| Formula | System | Functional | Remark | Segregation energy from the film's middle (negative if favorable) [eV per Be] |
|---|---|---|---|---|
| free-standing (001) slab of polar orthorhombic (Pca21) HfO2 with 6 cation layers | c as the polar axis, (1×2) cell, adsorbates: 2 OH⁻ (positive face) and 2 H⁺ (negative face), defects per 52 Å² cell: 1 Be_Hf and 1 V_O, dopant site: outermost cation layer at the positive polar face | PBEsol on r2SCAN+rVV10 geometries | the same calculation in r2SCAN+rVV10 missed its lab check; includes a lasting rearrangement of the host; the doped film is only metastable with the dopants in the middle | -1.138 |